K2NdTmS4 in P2/m by r2SCAN+rVV10 => nearest-neighbour bond length d(Tm–S) 2.73 Å, nearest-neighbour bond length d(Nd–S) 2.83 Å, nearest-neighbour bond length d(K–S) 3.13 Å
CaAl2Sb2O7 in R32 by DFT-r2SCAN => nearest-neighbour bond length d(Al–O) 1.73 Å, nearest-neighbour bond length d(Sb–O) 1.97 Å, nearest-neighbour bond length d(Ca–O) 2.44 Å
La2FeInO6 in P2_1/c by r2SCAN+U => nearest-neighbour bond length d(Fe–O) 2.03 Å, nearest-neighbour bond length d(In–O) 2.16 Å, nearest-neighbour bond length d(La–O) 2.39 Å
NiCr2Te6 in P-31m by r2SCAN+rVV10 => nearest-neighbour bond length d(Ni–Te) 2.60 Å, nearest-neighbour bond length d(Cr–Te) 2.69 Å
RaCm2F8 in C2/m by DFT-r2SCAN => nearest-neighbour distance d(Cm–F) 2.33 Å, nearest-neighbour bond length d(Ra–F) 2.79 Å
AgInSbSe4 in Imma by r2SCAN+rVV10 => nearest-neighbour bond length d(Ag–Se) 2.58 Å, nearest-neighbour bond length d(In–Se) 2.73 Å, nearest-neighbour bond length d(Sb–Se) 2.78 Å
CuZn2WO6 in P1 by r2SCAN+U => nearest-neighbour bond length d(W–O) 1.84 Å, nearest-neighbour bond length d(Cu–O) 1.92 Å, nearest-neighbour bond length d(Zn–O) 1.92 Å
Li3PuN3 in I4/mmm by DFT-r2SCAN => nearest-neighbour bond length d(Pu–N) 2.01 Å, nearest-neighbour bond length d(Li–N) 2.16 Å
Nb2V2CoNi in Amm2 by DFT-r2SCAN => nearest-neighbour bond length d(V–Co) 2.33 Å, closest Ni–Ni contact distance 2.40 Å, closest V–V contact distance 2.40 Å, nearest-neighbour bond length d(Nb–Ni) 2.74 Å
BaIr2Zn in R3m by DFT-r2SCAN => closest Ir–Ir contact distance 2.55 Å, nearest-neighbour bond length d(Ir–Zn) 2.59 Å, nearest-neighbour bond length d(Ba–Zn) 3.09 Å
YScIn2 in Cmmm by DFT-r2SCAN => nearest-neighbour bond length d(Sc–In) 3.22 Å, nearest-neighbour bond length d(Y–In) 3.22 Å
PdPtAuBi in F-43m by DFT-r2SCAN => nearest-neighbour bond length d(Pd–Au) 2.88 Å, nearest-neighbour bond length d(Pd–Bi) 2.88 Å, nearest-neighbour bond length d(Pt–Au) 2.88 Å